Simulation summary

1. the aqueous oxidation of the Ge-Ge bond of GeH2(GeH3)-GeH3 (a cluster model of germanium) by H2O2 with HF, 3 further explicit waters, etchant at 1 mol/L, its parts already together, one-step oxidation: LC-ωPBE-D3(BJ)/SMD//B3LYP-D4 (remark: this method missed its lab check) Gibbs energy of the transition state relative to the separated reactants (2 Ge-O bonds form, Ge-Ge breaks, O-O breaks and 2 H transfers, 25 °C) 192.4 kJ/mol
2. intermediate of the gas-phase protolysis TaI5 + HN(CH3)2 → Ta(N(CH3)2)I4 + HI, singlet state, with the old H-N and the new Ta-N as its only reacting bonds: PBE0-D3(BJ)//ωB97X-D3(BJ) (remark: not checked against measurements) enthalpy at 298 K relative to the separated reactants 3.4 kJ/mol
3. aqueous conversion of [VO(C6H5O2)2(H2O)2]⁺ (distorted octahedral, singlet, ligand bound by 2 phenolic O and 1 phenolic OH, protonated at coordinated phenolic O and phenolic O) to [VO(C6H5O2)(C6H6O2)(OH)(H2O)2]⁺ (octahedral, singlet, ligand bound by 1 phenolic O and 1 phenolic OH, protonated at coordinated phenolic O and phenolic O ×2), balanced by liquid water; ligand, in any protonation state: catecholate: LC-ωPBE-D3(BJ)/SMD//B3LYP-D4 with no outer waters (remark: not checked against measurements) standard Gibbs energy change at 25 °C 27.8 kJ/mol
4. amorphous mixed oxide of indium, gallium and zinc in the atomic proportions 1:4:1, O atom (bonded to 3 Ga and 1 Zn; to 2 Ga and 1 Zn without the defect; 2.30 Å from the defect) at an O vacancy holding one H (charge -1; as H on metal; the missing O was bonded to 1 In and 2 Ga; nearest metals In at 1.8 Å, Ga at 1.8 Å, Ga at 2.4 Å, Ga at 3.2 Å and Ga at 3.3 Å): DFT-r2SCAN (remark: not checked against measurements; a learned potential made the glass; metals trap two of the electrons, and in HSE06 such forms are almost never as stable as charge +1; without the cell's charged background, about 0.2 eV higher per unit of positive charge; with the core hole its sign may differ) initial-state O 1s binding-energy shift (relative to its element's mean in the defect-free film) -0.04 eV, initial-state O 1s binding-energy shift (relative to the same atom without the defect) -0.36 eV